First-principles data

According to r²SCAN, Fe on the Cu site in chalcopyrite BCuSe2 (1 out of 8) has an a of 5.291 Å, a cell parameter along the c axis of 9.684 Å, a mean distance between the dopant and its 4 nearest neighbours of 2.388 Å and a per-atom volume change ΔV/V_0 of 0.286 %.